{"compound": "CoRuMnV(110) surface", "space_group": "F-43m", "system": "4.1 Å film", "method": "r2SCAN meta-GGA", "remark": "doubtful", "surface energy per unit area [J/m²]": 2.4}
{"compound": "NiSn2", "space_group": "Pnma", "system": "(100) surface, 10.1 Å film", "method": "DFT (PBEsol)", "surface energy per unit area [J/m²]": 1.0}